La2Hf3O9 in I23, V substituting for Hf, 1 in 6 by r2SCAN => net spin moment of the cell 1 μB, largest spin moment on one atom 0.816 μB
NaAlPO4F in C2/c, Ge substituting for P, 1 in 4 by PBEsol => substitution energy 5.09 eV
cubic Fe7GaN2 in Fm-3m, substitutional oxygen on the nitrogen site (ON), 1 out of 8 by r2SCAN => density of states within about 0.4 eV of the Fermi level 0.693 states/eV per atom, spin polarisation near the Fermi level -70.33 %, net spin moment of the cell 67.24 μB, largest spin moment on one atom 3.080 μB
tetragonal CsRbK2Na4Se4 in I4mm by PET-OMat-S (machine-learned potential) => bulk modulus 19 GPa
hexagonal CrNi3 in P63/mmc by r2SCAN => density of states within about 0.4 eV of the Fermi level 1.336 states/eV per atom, largest spin moment on one atom 2.555 μB
TiPd2In in Fm-3m, (110) surface, 11.2 Å film by r²SCAN+rVV10+SOC (remark: doubtful: it includes the strain energy of another functional's geometry) => surface energy 1.69 J/m²
tetragonal ScHfAu4(110) slab in P4/mmm, 9.9 Å thick layer by HSE06 => work function 4.55 eV
hexagonal ScV2B6 in P6/mmm, substitutional manganese on the vanadium site (Mn_V), 1 out of 12 by r2SCAN (remark: doubtful: the cells may be in different spin or electronic states, so their differences needn't come from the stated change) => lattice constant c 3.235 Å, mean distance from the doped site to its 12 nearest neighbours 2.379 Å, change in volume per atom 1.469 %
monoclinic Au2Ag3In2 in C2/m, substitutional palladium on the silver site (PdAg) (next to 5 Ag, 4 Au and 3 In), 1 out of 12 by PET-OMat-S (machine-learned potential) => substitution energy -0.47 eV
YAl, slab cut parallel to the (001) plane, approximately 11 Å thick, with Ga on the outermost Al sites by MGGAC => work function 3.43 eV
trigonal Y2CI2 in P-3m1, 2D sheet, 1 layer thick by MS1 => ionization energy 5.23 eV
cubic Sc2ZnO4 in Fd-3m by SevenNet-l3i5 (machine-learned potential) => bulk modulus 144 GPa
cubic columbium carbide, substitutional platinum on the niobium site (PtNb), 1 out of 27 by LDA => density of states within about 0.4 eV of the Fermi level 0.393 states/eV per atom
triclinic In6AlPSb6 in P1, neutral vacant indium site (VIn) (site 2 of 6), 28-atom simulation cell, with respect to the elemental phases by MACE-MPA-0 (machine-learned potential) => formation energy 1.58 eV
rhombohedral MgTe (magnesium telluride) in R-3m, substitutional bismuth on the tellurium site (BiTe), 1 out of 14 by r²SCAN+D3(BJ) => net spin moment of the cell 1 μB, largest spin moment on one atom 0.304 μB
Rh2AsSb in P21/c, Bi substituting for As, 12.5% Bi by r²SCAN+SOC => density of states within about 0.4 eV of the Fermi level 0.444 states/eV per atom
trigonal InGaF6 in P-31c, neutral indium-on-gallium antisite defect (InGa), 48-atom simulation cell, with respect to the elemental phases by r²SCAN+D3(BJ) => formation energy 0.61 eV
chalcopyrite ZnSnAs2 in I-42d, Mo substituting for Zn, 1 in 8 by r2SCAN => substitution energy 2.38 eV
In2Te in C2/m, (100) surface, 12.9 Å film by HSE06 => calculated band gap 0.00 eV
monoclinic ScNiGa4 in P21/m, substitutional indium on the gallium site (InGa) (2-fold site), 1 out of 16 by GAM (remark: doubtful: it includes the strain energy of another functional's geometry) => substitution energy 0.84 eV
Ti4GaC2S in P-6m2, (11-20) surface, 7.8 Å film by LDA => density of states within about 0.2 eV of the Fermi level 0.631 states/eV per atom
cubic CoFe in Pm-3m by TM => magnetic moment 2.28 μB per atom; vs observed: saturation moment per atom = 2.4 μB (nearly complete atomic order)
trigonal Rh2Al3 in P-3m1 by r2SCAN => lattice constant a 4.160 Å, lattice constant c 5.094 Å
trigonal ZrTi4NbN6 in P3m1, neutral zirconium-on-titanium antisite defect (ZrTi) (site 1 of 4), 48-atom simulation cell, with respect to the elemental phases by vdW-DF2 (remark: doubtful: it includes the strain energy of another functional's geometry) => formation energy 0.76 eV